First-principles data

formula, symmetry, system, functional, remark, substitution energy [eV]
Al₆C₃N₂, "R3̄m, rhombohedral", "Be-on-Al substitution (next to 1 N), substitution level 1/24", TM, doubtful: it includes the strain energy of another functional's geometry, -0.04
ZnLi₂Si, "P3̄m1, trigonal", "Al-on-Zn substitution, substitution level 1/18", HSE06, doubtful, 0.13
AgAu₂RhMg₄, "R3̄m, rhombohedral", "Sn-on-Mg substitution (next to 3 Ag, 4 Au, 6 Mg and 1 Rh), substitution level 1/16", r²SCAN, doubtful, 0.69
AsP, "P2₁/m, monoclinic", "Ge-on-As substitution, substitution level 1/16", r²SCAN+D3(BJ), doubtful: it includes the strain energy of another functional's geometry, 0.20
YCu2BiO2Se2, P4mm, "La substituting for Y, 1 in 4", MS0, doubtful: it includes the strain energy of another functional's geometry, -0.04
MgCd2Hg2S5, I-4m2, "Sb substituting for Mg, 1 in 5", HSE06, doubtful: it includes the strain energy of another functional's geometry, 4.70
AlNi₂Nb, "P6₃/mmc, hexagonal", "Zn-on-Al substitution, substitution level 1/8", LDA, doubtful: it includes the strain energy of another functional's geometry, 0.94
CdAg₂GeS₄, "Pna2₁, orthorhombic", "Sn-on-Ge substitution, substitution level 1/4", r²SCAN+rVV10, -, -0.04
Ni₉Y₂Mg, "C2/m, monoclinic", "La-on-Y substitution, substitution level 1/6", MACE-MPA-0 (machine-learned potential), -, 0.37
MoSi2-type PdTi₂, "I4/mmm, tetragonal", "Nb-on-Ti substitution, substitution level 1/18", PET-MAD-S 1.6 (machine-learned potential), -, 0.43
D019 WCo3, P63/mmc, "Nb substituting for W, 1 in 6", MS-PBEl, doubtful: it includes the strain energy of another functional's geometry, -0.65
V12Al3Ge, Pmmm, "Zn substituting for Al (site 2 of 2), 1 in 6", HSE06, -, 0.96
LiIrPb2O6, R3, "Ga substituting for Pb (site 2 of 2), 1 in 8", HSE06, -, -1.45
phi-AgIn2, I4/mcm, "Au substituting for In, 1 in 16", r²SCAN, -, 0.06
VMo7, R-3m, "Nb substituting for V, 1 in 4", r²SCAN+SOC, doubtful: it includes the strain energy of another functional's geometry, 0.11
AlPd₃Pt₄, "C2/m, monoclinic", "Ga-on-Al substitution, substitution level 1/4", MS0, doubtful: it includes the strain energy of another functional's geometry, 1.22
Ni₅Fe₃, "Cmmm, orthorhombic", "Mo-on-Fe substitution (next to 4 Fe and 8 Ni), substitution level 1/12", r²SCAN, doubtful, 1.04
diamond-cubic Ge, Fd-3m, "S substituting for Ge, 1 in 54", r²SCAN, doubtful, 1.39
Ga₂Ir, "P6̄2m, hexagonal", "In-on-Ga substitution (12-fold site), substitution level 1/18", MACE-MPA-0 (machine-learned potential), -, 0.98
LaScNi4, F-43m, "Zr substituting for Sc, 1 in 4", MACE-MPA-0 (machine-learned potential), -, 0.59
famatinite Cu3SbS4, I-42m, "Co substituting for Sb, 1 in 4", r²SCAN, -, -0.29
diarsenic triselenide (As₂Se₃), "C2/m, monoclinic", "Pd-on-As substitution (6-fold site), substitution level 1/12", HSE06, doubtful: it includes the strain energy of another functional's geometry, -0.24
rubidium bisulfide (RbHS), "R3m, rhombohedral", "Ra-on-Rb substitution, substitution level 1/12", PBEsol, doubtful, 0.33
In3AlSb4, Cm, "Bi substituting for Sb (site 6 of 8), 1 in 16", TM, doubtful: it includes the strain energy of another functional's geometry, 0.40
Cd₃PbS₄, "Cm, monoclinic", "Cl-on-S substitution (next to 3 Cd), substitution level 1/16", r²SCAN, -, 0.38
Pd₅Ti₃, "P4/mmm, tetragonal", "Na-on-Ti substitution (next to 10 Pd and 4 Ti), substitution level 1/12", SG4, doubtful: it includes the strain energy of another functional's geometry, 2.89
G-phase Al₁₆Ni₇Ti₆, -, "Cd-on-Al substitution (12-fold site), substitution level 1/16", r²SCAN+rVV10, -, 1.81
PdScMg₂, "Cmcm, orthorhombic", "Ta-on-Sc substitution, substitution level 1/6", HSE06, -, 2.33
manganese aluminum (MnAl), "Pm3̄m, cubic", "Mg-on-Mn substitution, substitution level 1/16", HSE06, -, 0.68
indium orthoniobate (InNbO₄), "P2/c, monoclinic", "Lu-on-Nb substitution, substitution level 1/4", r²SCAN, -, 3.67
BaTiBi3, P63/mmc, "Ca substituting for Ba, 1 in 6", SevenNet-l3i5 (machine-learned potential), -, 0.84
AgAlTe2, I-42d, "Cl substituting for Te, 1 in 16", HSE06, doubtful: it includes the strain energy of another functional's geometry, 1.00